First-principles data

r²SCAN gives migration of the C interstitial in C-type Sc2O3 (path: the lowest for long-range travel, charge -2) (remark: a rival form or path lies close; it may have changed its form; not checked against measurements) an activation energy for migration in the most favorable orientation, (001) biaxial strain of -2% of 1.997 eV and an activation energy for migration in the most favorable orientation, (001) biaxial strain of +2% of 2.142 eV.